DFT results

compound; symmetry; theory; remark; energy of mixing from LiCd2ScTe4 and LiMg2ScTe4 in the I-42m structure [meV/atom]
ScCdMgLiTe₄; C2, No. 5; WC; doubtful: it includes the strain energy of another functional's geometry; 0.778
ordered LiMg₀.₅Cd₁.₅ScTe₄; C2, No. 5; r2SCANh; doubtful: it includes the strain energy of another functional's geometry; 0.188